Formula	Case	Theory	Remark	Result
hydroxylated m-HfO2(-111) slab with 2.3 singly coordinated and 2.3 bridge-bonded OH groups per nm² of surface	surface Hf atom (bonded to 6 O, and to N of the adsorbate; 1.8 Å below the adsorbate-free surface's top heavy atom; one of 2 alike) beside the adsorbed product of the step O-H* + Hf(NEtMe)4 → O-Hf(NEtMe)3* + HNEtMe, θ = 0.76 nm⁻²	r2SCAN ΔSCF on r2SCAN+rVV10 geometries	its lab check passed, but had no case like this; the product may have lower forms; less sure for a transition metal in a compound	Hf 4f7/2 chemical shift referenced to the substrate's own Hf 4f7/2 line -0.04 eV; Hf 4f7/2 CLS in the initial-state approximation, relative to the substrate peak -0.01 eV; final-state component of the Hf 4f7/2 CLS (referenced to the substrate line) -0.03 eV
(101) surface of α-cristobalite SiO2 with a single-silanol density of 4.9 nm⁻²	Hf atom (in Cl2HfO; bonded to O and 2 Cl, and to 2 O of the surface) of the adsorbed product of the step O-HfCl3* + O → O-HfOCl2* + Cl (earlier: HfCl4 binds at O-H and loses Cl as HCl), θ = 0.61 nm⁻²	HSE06 ΔSCF on r2SCAN+rVV10 geometries	not checked against measurements; the product may have lower forms; less sure, as electrons probably drifted into a level that the hole pulls down; less sure for a transition metal in a compound	XPS chemical shift of Hf 4f7/2 vs. Hf bonded to 4 Cl in HfCl4(g) -1.12 eV